DFT results

monoclinic (P21/c) Hf0.5Zr0.5O2 with Ga on 6.25% of the cation sites and P on 6.25% of the cation sites, stress-free, one quasi-random Hf14Zr14Ga2P2O64 cell by PBEsol => ⟨ε^S⟩, static relative permittivity 19.9, minimum principal static dielectric constant (clamped, constant strain) 16.8, intermediate principal value of the clamped static dielectric tensor 20.5, largest eigenvalue of the static dielectric tensor at fixed strain 22.3
ZrO2 with the monoclinic P21/c structure and dual cation substitution by Zn (6.25%) and Mo (6.25%), fully relaxed, single Zr28Zn2Mo2O64 SQS by r²SCAN+rVV10 => ⟨ε^S⟩, static relative permittivity 21.9, minimum principal static dielectric constant (clamped, constant strain) 17.7, intermediate principal value of the clamped static dielectric tensor 23.5, largest eigenvalue of the static dielectric tensor at fixed strain 24.7